First-principles data

formula; case; method; remark; infrared intensity per cell for polarization perpendicular to the surface [km/mol]
α-cristobalite SiO2(101) with 4.9 single silanols per nm²; band of the O-H stretch of weakly hydrogen-bonded OH bonded to Si (one mode per cell) at the reacting site after the step O-HfCl3* + H2S → O-HfCl2(SH)* + HCl (earlier: HfCl4 binds at O-H and loses Cl as HCl), 1.6 nm² cell; r²SCAN+rVV10; "not checked against measurements; the product may have lower forms"; 220
otherwise H-covered Si(001)-2×1; "band of the Si-Si stretch of SiH3 bonded to Si (mixed with the motion of the slab's own bonds; one mode per cell) at the reacting site after the step Si2H6(g) → Si2H5* + H* (at the two atoms of one dimer (bare Si and bare Si)), 2.4 nm² cell"; r²SCAN+rVV10; "not checked against measurements; this method's intensities are noisy on Si and Ge, and weak ones by twofold or more; the product may have lower forms"; 0.1